Computed values

Ge3Sn2C3 (space group Fmm2) by r²SCAN (remark: doubtful: the gap is so narrow that the bands may be crossed or inverted) => calculated VBM–CBM gap 0.08 eV
CdHgSe2 (space group P-4m2) by Stillinger-Weber (force field) => ΔH_mix relative to CdSe (F-43m) and HgSe (F-43m) 0.091 meV atom⁻¹
MgPb4Se5 (space group C2/m) by r²SCAN => lowest zone-centre optic mode frequency (negative when imaginary) 39.16 cm⁻¹
Ca4I5Cl3 (space group Cm) by rVV10 => formation enthalpy -2.21 eV atom⁻¹